DFT results

Formula; Symmetry; Theory; Incompressibility [GPa]
zeta′-SnAu5; -; DFT-PBEsol; 146
Ti2Tl2O7; Fd-3m, #227; DFT-r2SCAN; 181
InPt8; I4/mmm, #139; DFT-r2SCAN; 249
BaAs2S4; P21/c, #14; r2SCAN+rVV10; 29
GaPtO4; Cmmm, #65; DFT-r2SCAN; 213
PdFeSr2O6; R-3, #148; DFT-r2SCAN; 164
CdCuAgSiSe4; I-4, #82; r2SCAN+rVV10; 63
CdAlAsSe; R3m; DFT (LDA); 66